DFT results

Calculations on a surface O atom (bonded to 3 Mo, and to Al of the adsorbate; 0.1 Å above the adsorbate-free surface's top heavy atom) beside intact adsorbed AlMe3 on Mo(110) surface with a 1/2 ML (2×1) oxygen overlayer in threefold sites (at a coverage of 0.89/nm²) with r²SCAN+rVV10 (remark: at best metastable, as a reacted form is lower) yield a min. O-Mo bond distance of 2.09 angstrom, a longest O-Mo bond distance of 2.16 angstrom and a length of the O-Al bond to the adsorbed species of 1.85 angstrom.